| Formula | Case | Theory | Remark | Isotropic static electronic polarizability [Å3] |
|---|---|---|---|---|
| gaseous Ru(CO)4(OH2) | name: aquatetracarbonylruthenium | ωB97M-V without VV10//ωB97X-D3(BJ) | not checked against measurements | 15.9 |
| gaseous Si(OH)2 | name: dihydroxosilicon | ωB97M-V without VV10//ωB97X-D3(BJ) | not checked against measurements | 5.88 |